First-principles data

Formula & Symmetry & Functional & Remark & Energy of mixing from Cs2CdTiO4 and Tl2CdTiO4 in the I-4 structure [meV/atom] \\
\hline
CsTlCdTiO4 & I-4 & MACE-MPA-0 (machine-learned potential) & doubtful: the cell and its end members may not have kept one structure & 9.279 \\